{"compound": "rhombohedral YScS2", "space_group": "R-3m", "method": "r2SCAN", "bulk modulus [GPa]": 102}